First-principles data

formula; case; functional; remark; vacancy-mediated migration barrier into an adjacent Mo vacancy [eV]
Mo-site Sb in amorphous Mo2C; average over sites; RPBE on r2SCAN geometries; "not checked against measurements; a learned potential made the glass; only 2 sites gave a value; sites were chosen for an easy hop of the host's atom"; 0.58